Relaxed structures from a DFT study of C on As's site at the As core of the 90° Shockley partial in AlAs (F-43m)

They can include metastable forms and reference structures, such as a clean host or a free molecule. Learned potentials proposed many of the starting structures, and made any amorphous part.

The defect in the dipole's cell (Al288As287C, charge -1), relaxed in r2SCAN:
576
Lattice="19.6482 -19.728 0.0167 22.0094 19.728 -0.0284 0 0 16.0645" pbc="T T T"
Al 22.723 -16.027 0.011
As 15.663 -13.564 0.01
Al 17.99 -12.742 0.009
As 10.991 -10.269 0.023
As 17.971 -10.276 0.007
Al 20.294 -9.454 0.005
As 20.338 -6.99 0.005
As 27.23 -6.999 0.002
Al 22.658 -6.161 0.002
Al 29.538 -6.205 0.022
Al 8.612 -6.128 0.018
As 8.516 -3.67 0.018
As 22.795 -3.697 -0.001
As 29.605 -3.739 0.017
Al 3.809 -2.868 0.009
Al 18.214 -2.868 0
As 18.59 -0.425 -0.006
Al 1.088 0.415 0.01
Al 7.928 0.401 0.038
As 21.218 2.878 -0.005
Al 23.556 3.709 -0.009
Al 16.697 3.76 -0.001
As 30.694 6.019 0.003
As 16.759 6.204 0.007
As 23.652 6.169 -0.001
Al 19.057 7.006 0.001
Al 25.99 6.973 -0.004
Al 32.982 6.966 -0.009
As 12.154 9.426 -0.011
As 26.009 9.442 0
As 19.067 9.46 0.005
Al 14.454 10.228 0.028
Al 21.37 10.283 -0.004
Al 28.34 10.262 0.011
As 21.32 12.744 -0.009
As 28.303 12.733 -0.005
Al 16.706 13.513 -0.01
Al 23.63 13.565 -0.012
As 23.505 16.025 -0.026
As 3.427 -0.42 0.07
As 14.422 12.677 0.073
Al 31.909 -2.941 0.199
Al 13.981 0.617 0.25
As 32.452 -0.512 0.648
Al 11.654 0.606 1.359
As 34.738 -0.577 1.726
As 12.26 -3.577 1.858
As 28.856 -0.468 1.939
Al 24.389 0.431 1.93
As 10.973 2.934 1.92
As 16.939 -16.841 1.993
Al 19.262 -16.02 2.008
As 19.164 -13.561 2.014
As 26.064 -13.527 1.99
Al 14.466 -12.764 2.021
Al 21.477 -12.741 2.012
As 14.475 -10.279 2.015
As 21.447 -10.28 2.01
As 28.337 -10.276 1.997
Al 23.754 -9.451 2.01
Al 30.651 -9.518 2.009
Al 9.832 -9.408 2.032
Al 16.809 -9.449 2.017
As 30.64 -7.083 2.015
As 16.856 -6.978 2.021
As 23.787 -6.993 2.008
As 9.842 -6.911 2.023
Al 19.194 -6.159 2.015
Al 26.097 -6.184 2.006
Al 12.192 -6.064 1.952
As 5.028 -3.677 2.026
As 19.335 -3.695 2.019
As 26.197 -3.722 2
Al 35.125 -3.006 2.002
Al 21.675 -2.857 2.004
Al 28.502 -2.922 2.015
Al 14.705 -2.816 1.986
As 22.034 -0.407 1.986
Al 17.553 0.412 2.033
Al 39.291 0.436 1.955
As 4.222 2.867 1.998
As 17.782 2.874 2.008
As 24.753 2.876 1.977
Al 34.191 3.573 2.022
Al 20.088 3.706 2.008
Al 27.15 3.662 1.954
Al 6.486 3.752 1.962
Al 13.241 3.796 1.971
As 27.168 6.133 1.999
As 34.146 6.081 2
As 13.299 6.234 2.005
As 20.189 6.167 2.009
Al 29.528 6.9 2.012
Al 8.713 7.01 1.957
Al 15.607 6.993 2.015
Al 22.502 6.996 2.007
As 15.611 9.439 2.031
As 29.532 9.406 2.008
As 22.527 9.46 2.007
Al 17.906 10.264 2.012
Al 24.849 10.281 2.006
As 17.857 12.721 2.007
As 24.811 12.748 2
Al 20.151 13.553 1.998
Al 27.135 13.584 2.004
As 20.023 16.012 1.978
Al 22.313 16.85 1.979
As 21.967 19.305 1.978
Al 32.921 -6.27 2.112
Al 7.354 -2.795 2.059
As 15.277 -0.42 2.063
Al 4.636 0.419 2.053
As 31.772 2.79 2.077
As 32.864 -3.825 2.239
As 7.018 -0.345 2.178
Al 31.1 0.423 2.456
As 11.798 -0.387 3.676
Al 11.203 -2.76 3.928
As 38.1 -0.419 3.913
Al 27.715 0.418 3.894
Al 35.717 0.427 3.87
Al 9.866 3.782 3.949
As 20.426 -16.853 4.015
Al 22.732 -16.028 4.023
As 15.674 -13.564 4.023
As 22.624 -13.57 4.02
Al 18 -12.741 4.022
Al 24.924 -12.746 4.014
As 10.995 -10.276 4.037
As 17.979 -10.277 4.021
As 24.882 -10.293 4.015
Al 20.3 -9.456 4.019
Al 27.186 -9.495 4.008
Al 13.317 -9.401 4.015
As 27.183 -7.055 4.015
As 20.344 -6.994 4.017
As 13.339 -6.909 3.994
Al 29.497 -6.333 4.023
Al 22.659 -6.161 4.015
Al 15.699 -6.121 4.027
Al 8.686 -6.013 4.034
As 29.488 -3.914 4.007
As 36.264 -3.756 4.031
As 15.806 -3.653 4.036
As 22.79 -3.701 4.01
As 8.713 -3.494 4.039
Al 3.788 -2.88 4.024
Al 25.108 -2.875 4.005
Al 18.19 -2.849 4.023
As 3.433 -0.426 4.014
As 25.41 -0.421 3.976
Al 1.109 0.42 3.992
Al 14.096 0.393 4.038
Al 20.933 0.425 4.026
As 28.24 2.837 4.028
As 14.334 2.867 3.965
As 21.241 2.879 4.008
As 35.45 2.867 4.015
As 7.562 3.012 3.997
Al 16.634 3.69 4.008
Al 23.582 3.705 3.992
Al 37.787 3.701 3.986
As 9.858 6.23 3.96
As 16.728 6.152 4.021
As 23.669 6.171 4.008
Al 12.156 7.017 4.008
Al 19.033 6.976 4.015
Al 26.004 6.985 4.007
Al 33.001 6.958 4.016
As 19.054 9.435 4.016
As 12.148 9.456 4.017
As 26.034 9.461 4.01
Al 14.459 10.224 4.042
Al 21.36 10.267 4.015
Al 28.371 10.292 4.011
As 21.312 12.729 4.006
As 28.366 12.788 4.004
Al 16.711 13.514 4.024
Al 23.621 13.553 4.004
As 23.49 16.012 3.989
Al 18.866 16.857 3.978
As 18.589 -0.406 4.079
Al 30.649 3.621 4.106
As 30.663 6.101 4.08
As 14.435 12.663 4.079
Al 31.696 -3.026 4.263
Al 8.042 0.61 4.272
As 31.189 -0.611 4.795
Al 10.366 0.601 5.382
As 28.881 -0.615 5.781
As 34.801 -0.475 5.919
Al 39.289 0.423 5.931
As 10.982 2.936 5.936
As 16.953 -16.851 6.024
Al 19.273 -16.027 6.03
As 19.161 -13.566 6.033
As 26.059 -13.527 6.037
Al 14.512 -12.723 6.034
Al 21.475 -12.747 6.031
As 14.492 -10.251 6.021
As 21.442 -10.286 6.03
As 28.336 -10.278 6.018
Al 23.748 -9.46 6.022
Al 30.645 -9.501 6.044
Al 9.836 -9.408 6.045
Al 16.825 -9.439 6.028
As 16.87 -6.976 6.022
As 23.773 -7.005 6.025
As 9.843 -6.913 6.04
Al 19.204 -6.159 6.025
Al 26.083 -6.213 6.025
Al 12.19 -6.061 6.023
As 26.159 -3.761 6.023
As 5.005 -3.714 6.023
As 19.344 -3.7 6.021
As 12.25 -3.571 6.023
Al 28.468 -3.034 6.006
Al 21.683 -2.862 6.022
Al 35.117 -2.937 6.032
Al 7.317 -2.813 6.029
As 22.049 -0.415 6.028
Al 24.37 0.44 6.006
As 4.205 2.872 6.024
As 17.765 2.87 6.019
As 24.709 2.887 6.022
Al 13.271 3.727 5.981
Al 20.088 3.695 6.016
Al 27.068 3.699 6.024
Al 6.482 3.751 6.03
As 13.293 6.182 6.002
As 20.185 6.16 6.022
As 27.149 6.161 6.033
As 34.198 6.163 6.031
Al 8.713 7.004 5.98
Al 15.595 6.979 6.029
Al 22.504 6.983 6.019
As 15.604 9.43 6.049
As 22.526 9.447 6.021
As 29.52 9.45 6.039
Al 17.906 10.245 6.025
Al 24.849 10.264 6.021
As 17.867 12.697 6.022
As 24.802 12.729 6.012
Al 20.153 13.554 6.012
Al 27.127 13.553 6.011
As 20.027 16.017 5.991
Al 22.319 16.854 5.995
As 21.994 19.314 5.971
As 30.637 -7.062 6.053
Al 32.936 -6.289 6.108
Al 14.666 -2.792 6.063
As 6.742 -0.413 6.102
Al 4.466 0.409 6.061
Al 17.388 0.422 6.072
Al 34.274 3.697 6.059
Al 29.494 6.968 6.071
As 32.899 -3.85 6.193
As 15 -0.345 6.185
As 31.943 2.839 6.184
Al 32.591 0.462 6.49
As 10.219 -0.406 7.682
Al 10.835 -2.787 7.937
Al 27.957 0.422 7.923
Al 35.953 0.403 7.883
As 20.417 -16.856 8.047
Al 22.72 -16.028 8.047
As 15.676 -13.556 8.046
As 22.627 -13.564 8.041
Al 18.001 -12.735 8.044
Al 24.918 -12.704 8.032
As 17.977 -10.27 8.041
As 24.895 -10.253 8.033
Al 20.3 -9.451 8.039
Al 27.206 -9.457 8.026
Al 13.325 -9.428 8.035
As 13.368 -6.953 8.01
As 20.341 -6.987 8.039
As 27.227 -7.002 8.035
Al 22.661 -6.159 8.036
Al 15.718 -6.147 8.033
As 36.267 -3.79 8.022
As 8.515 -3.672 8.05
As 15.854 -3.689 8.028
As 22.797 -3.695 8.033
Al 3.809 -2.87 8.04
Al 18.215 -2.866 8.033
Al 25.121 -2.861 8.026
As 18.592 -0.423 8.027
As 25.57 -0.416 7.956
As 38.256 -0.433 7.972
Al 1.088 0.414 8.045
Al 20.913 0.427 8.016
As 35.475 2.834 8.047
As 7.626 2.877 8.01
As 21.226 2.879 8.033
As 28.274 2.858 8.02
As 14.413 3.017 8.015
Al 23.567 3.709 8.04
Al 37.794 3.708 8.021
Al 9.883 3.765 7.95
Al 16.699 3.761 8.029
As 9.854 6.21 7.982
As 16.76 6.205 8.037
As 23.655 6.168 8.037
Al 12.161 6.984 8.011
Al 19.058 7.007 8.033
As 12.153 9.425 8.022
As 26.011 9.438 8.039
As 19.067 9.461 8.038
Al 21.371 10.282 8.028
As 21.319 12.743 8.023
As 28.305 12.725 8.032
Al 16.714 13.491 8.028
Al 23.63 13.562 8.02
As 23.504 16.023 8.007
Al 18.875 16.832 8.006
As 10.992 -10.268 8.059
Al 29.535 -6.211 8.055
Al 8.612 -6.131 8.052
As 29.601 -3.745 8.053
As 3.428 -0.421 8.103
Al 7.925 0.4 8.07
As 30.666 6.107 8.087
Al 25.992 6.971 8.052
Al 33 6.967 8.05
Al 14.453 10.226 8.061
Al 28.344 10.252 8.06
As 14.422 12.675 8.107
Al 30.667 3.627 8.195
Al 31.916 -3.004 8.263
Al 13.982 0.617 8.282
As 32.463 -0.598 8.779
Al 11.654 0.605 9.39
As 34.766 -0.603 9.78
As 12.259 -3.578 9.891
As 26.063 -13.527 10.023
Al 21.477 -12.741 10.048
As 14.474 -10.281 10.048
As 21.448 -10.28 10.045
As 28.337 -10.276 10.03
Al 23.755 -9.45 10.044
Al 30.651 -9.519 10.043
As 30.641 -7.083 10.049
As 23.789 -6.992 10.042
Al 19.193 -6.16 10.047
Al 26.098 -6.183 10.04
Al 12.192 -6.064 9.988
As 26.199 -3.722 10.035
Al 35.14 -3.031 10.047
Al 21.675 -2.857 10.037
Al 14.704 -2.816 10.019
As 28.849 -0.468 9.987
As 22.034 -0.407 10.02
Al 24.389 0.432 9.974
Al 39.3 0.437 10.005
As 4.221 2.867 10.032
As 10.973 2.934 9.951
As 17.781 2.874 10.039
As 24.751 2.876 10.042
Al 20.087 3.707 10.042
Al 6.486 3.752 9.995
Al 13.241 3.796 10.002
As 34.146 6.074 10.048
As 13.299 6.233 10.037
As 20.188 6.168 10.042
Al 8.713 7.01 9.989
Al 15.607 6.992 10.046
Al 22.501 6.996 10.045
As 22.526 9.46 10.04
Al 17.906 10.263 10.049
Al 24.848 10.281 10.044
As 24.811 12.748 10.033
Al 20.152 13.551 10.034
Al 27.134 13.584 10.038
As 20.025 16.01 10.02
Al 22.315 16.849 10.015
As 21.973 19.304 10.017
As 16.942 -16.841 10.066
Al 19.264 -16.02 10.058
As 19.164 -13.561 10.051
Al 14.465 -12.767 10.056
Al 16.809 -9.45 10.05
Al 9.831 -9.41 10.075
As 16.856 -6.979 10.054
As 9.841 -6.913 10.057
As 5.028 -3.677 10.058
As 19.334 -3.695 10.051
Al 28.503 -2.921 10.052
Al 7.354 -2.795 10.092
As 15.277 -0.42 10.096
Al 4.636 0.42 10.086
Al 17.553 0.412 10.065
Al 34.202 3.565 10.073
Al 27.149 3.656 10.094
As 27.168 6.129 10.06
Al 29.528 6.896 10.136
As 15.611 9.437 10.063
As 29.531 9.404 10.072
As 17.858 12.719 10.052
Al 32.927 -6.287 10.159
As 7.017 -0.345 10.211
As 32.879 -3.848 10.308
As 31.786 2.79 10.292
Al 31.078 0.424 10.534
As 11.798 -0.387 11.708
Al 27.712 0.442 11.948
Al 35.701 0.446 11.933
Al 24.926 -12.743 12.047
As 24.886 -10.289 12.048
Al 27.191 -9.488 12.041
As 27.193 -7.045 12.048
As 13.337 -6.916 12.028
Al 22.657 -6.163 12.048
As 29.509 -3.891 12.043
As 22.789 -3.703 12.043
Al 25.107 -2.874 12.038
Al 11.203 -2.76 11.96
As 3.434 -0.424 12.049
As 25.412 -0.422 12.012
As 38.087 -0.415 11.951
Al 1.112 0.42 12.03
As 14.332 2.867 11.996
As 21.23 2.878 12.045
As 7.564 3.012 12.029
Al 16.632 3.69 12.039
Al 23.568 3.705 12.041
Al 37.723 3.69 12.043
Al 9.867 3.783 11.981
As 9.858 6.23 11.992
As 23.665 6.172 12.046
Al 12.157 7.017 12.04
Al 19.031 6.976 12.048
As 12.149 9.455 12.049
As 26.032 9.463 12.048
Al 21.358 10.269 12.048
As 21.312 12.73 12.041
As 28.364 12.796 12.04
Al 23.62 13.555 12.037
As 23.491 16.014 12.024
Al 18.862 16.863 12.017
As 20.432 -16.853 12.058
Al 22.735 -16.027 12.059
As 15.661 -13.574 12.059
As 22.627 -13.569 12.054
Al 17.988 -12.749 12.057
As 10.993 -10.284 12.072
As 17.973 -10.284 12.054
Al 20.295 -9.46 12.052
Al 13.312 -9.41 12.051
As 20.341 -6.997 12.05
Al 29.508 -6.316 12.056
Al 15.696 -6.125 12.06
Al 8.685 -6.011 12.068
As 15.804 -3.657 12.069
As 36.259 -3.743 12.092
As 8.713 -3.492 12.071
Al 3.788 -2.877 12.056
Al 18.188 -2.851 12.056
As 18.586 -0.408 12.112
Al 14.096 0.393 12.07
Al 20.93 0.424 12.06
As 28.358 2.824 12.115
As 35.367 2.874 12.113
As 16.726 6.151 12.052
Al 32.978 6.946 12.074
Al 26.003 6.986 12.06
As 19.054 9.435 12.051
Al 14.463 10.216 12.078
Al 28.366 10.304 12.058
As 14.442 12.652 12.121
Al 16.71 13.524 12.069
As 30.69 5.994 12.163
Al 31.711 -2.981 12.322
Al 8.043 0.611 12.304
Al 30.932 3.465 12.559
As 31.188 -0.546 12.891
Al 10.367 0.602 13.414
As 28.863 -0.624 13.819
As 34.674 -0.394 13.946
Al 28.463 -3.036 14.041
Al 24.365 0.441 14.038
Al 39.279 0.424 13.965
As 10.983 2.936 13.968
Al 13.271 3.727 14.013
Al 20.077 3.695 14.049
Al 27.094 3.669 14.05
As 13.293 6.181 14.034
Al 8.715 7.006 14.012
As 24.801 12.734 14.044
Al 20.153 13.559 14.046
Al 27.123 13.563 14.043
As 20.025 16.022 14.027
Al 22.316 16.857 14.03
As 21.988 19.316 14.004
As 16.935 -16.85 14.058
Al 19.258 -16.028 14.063
As 19.157 -13.568 14.065
As 26.062 -13.526 14.069
Al 14.465 -12.774 14.066
Al 21.472 -12.749 14.063
As 14.473 -10.288 14.053
As 21.44 -10.288 14.062
As 28.338 -10.275 14.05
Al 16.807 -9.459 14.06
Al 23.747 -9.461 14.054
Al 30.646 -9.498 14.075
Al 9.832 -9.407 14.076
As 30.638 -7.059 14.085
As 16.861 -6.991 14.054
As 23.773 -7.006 14.057
As 9.842 -6.912 14.071
Al 32.937 -6.286 14.14
Al 19.197 -6.167 14.057
Al 26.083 -6.214 14.057
Al 12.19 -6.063 14.055
As 26.155 -3.765 14.054
As 5.005 -3.707 14.056
As 19.34 -3.706 14.052
As 12.25 -3.573 14.055
Al 21.679 -2.866 14.053
Al 35.08 -2.861 14.063
Al 7.319 -2.811 14.062
Al 14.665 -2.793 14.095
As 6.745 -0.411 14.135
As 22.045 -0.419 14.06
Al 4.47 0.41 14.095
Al 17.385 0.421 14.105
As 4.212 2.873 14.057
As 17.757 2.869 14.052
As 24.715 2.885 14.053
Al 33.888 3.59 14.116
Al 6.486 3.752 14.062
As 27.164 6.146 14.064
As 34.15 6.085 14.064
As 20.18 6.159 14.055
Al 15.596 6.976 14.063
Al 22.497 6.985 14.052
Al 29.521 6.954 14.098
As 15.607 9.426 14.085
As 22.523 9.45 14.053
As 29.521 9.444 14.069
Al 17.906 10.248 14.06
Al 24.844 10.27 14.053
As 17.868 12.701 14.06
As 32.898 -3.848 14.23
As 14.998 -0.346 14.217
C 31.997 2.837 14.225
Al 32.471 0.875 14.46
As 10.221 -0.405 15.714
Al 30.915 3.494 15.824
Al 27.955 0.435 15.938
Al 35.908 0.429 15.885
As 13.368 -6.957 16.04
As 36.248 -3.762 16.039
Al 10.836 -2.786 15.969
As 25.57 -0.419 15.985
As 38.221 -0.423 15.994
Al 20.91 0.426 16.047
As 7.628 2.878 16.043
As 28.381 2.851 15.994
As 35.385 2.851 16.027
As 14.411 3.017 16.048
Al 37.728 3.702 16.028
Al 9.885 3.766 15.983
As 9.855 6.211 16.015
Al 12.162 6.985 16.043
Al 18.861 16.844 16.035
As 20.421 -16.855 16.071
As 22.628 -13.564 16.071
Al 24.919 -12.703 16.063
As 24.896 -10.252 16.064
Al 27.207 -9.455 16.058
Al 13.322 -9.434 16.063
Al 15.716 -6.15 16.064
As 15.854 -3.692 16.059
Al 25.119 -2.861 16.056
